Simulation summary

Q: What does r2SCAN meta-GGA give for interfacial F in the Rh(111)/SiO₂(0001) coincidence interface (crystalline SiO₂, α-quartz structure, O-terminated) (lowest-energy site, one solute atom per 0.81 nm², 13:4 surface unit cell match, twist angle 13.9°, SiO₂ strain -1.5% and -1.5%) (remark: an idealized interface, with no sites tried inside the SiO2; a lower, rearranged form isn't counted)?
A: The nearest Si neighbour distance from the F solute is 1.60 Å and the net Bader charge of the F solute is -0.88 e.